r²SCAN+D3(BJ) run on zinc-blende MgSe, ε_biax = +3% in the (001) plane, all other strains zero finished: calculated smallest direct gap = 3.084 eV [experimental value: unstrained MgSe (zinc blende, F-43m): band gap 4.05 eV (300 K)]
PET-OMAD-S (machine-learned potential) run on BiYK2S4 (space group P2/m) finished: bulk modulus = 42 GPa
HSE06 run on Ti4ZnCoN2 (space group Amm2) finished: density of states within about 0.2 eV of the Fermi level = 0.415 states/eV per atom
LDA run on GaInTe3 (space group P2_1/m) (remark: without LO-TO splitting) finished: highest zone-center phonon = 220 cm-1